Calculated properties

Crystal & System & Theory & Remark & Cl 2p3/2 BE (vs. E_vac of the adsorbate-free surface, one-point calibration to experiment) [eV] \\
\hline
hydroxylated m-HfO2(-111) with terminal and bridging OH coverages of 2.3 and 2.3 nm⁻² & Cl atom (bonded to P) of intact adsorbed PCl3, surface concentration Γ = 0.76 nm⁻² & PBEsol ΔSCF on r²SCAN+rVV10 geometries & its lab check passed, but had no case like this; at best metastable, as a reacted form is lower & 205.18 \\